We ran ωB97M-V/SMD//B3LYP-D4 with no outer waters on the aqueous [Zn(C2H8N2)3]²⁺ ion (octahedral, singlet, ligand bound by 6 amine N; ligand, in any protonation state: ethylenediamine) and found that its Zn–N(amine) Wiberg bond index is 0.12.